Computed values

| compound | symmetry | functional | net moment [μB per atom] |
|---|---|---|---|
| Pt₃MnMg₂ | P4/mmm | r2SCAN meta-GGA | 0.00 |
| PtGeTe | P2₁/c | r²SCAN+rVV10 | 0.00 |
| BaCuO₂ (barium cuprate) | I4/mmm | r2SCAN meta-GGA | 0.00 |
| CsLiPb2 | Fd-3m | r2SCAN meta-GGA | 0.00 |
| Cd₄TlAsSe₄ | Imm2 | r²SCAN+rVV10 | 0.00 |
| LiMnP | P4/nmm | r²SCAN+rVV10 | 1.33 |
| ScMg₃BN₄ | Cmcm | r2SCAN meta-GGA | 0.00 |
| HfLuF₇ | P2₁ | r2SCAN meta-GGA | 0.00 |
| ZrGa₂Br₆ | P-3 | r²SCAN+rVV10 | 0.00 |
| CsLaFeO3 | P63/mmc | r²SCAN+U | 0.00 |
| RbScSe₂O₆ | P6₃mc | r2SCAN meta-GGA | 0.00 |
| Cu₃LiSi | R3m | r2SCAN meta-GGA | 0.00 |
| LiAuGa | Fmmm | r2SCAN meta-GGA | 0.00 |
| CoFe₃Zr₂ | R-3m | DFT (PBE) | 0.00 |
| TaBi₂NaO₆ | R3 | HSE06 hybrid DFT | 0.00 |
| PaOF₃ | P2/m | r²SCAN+rVV10 | 0.00 |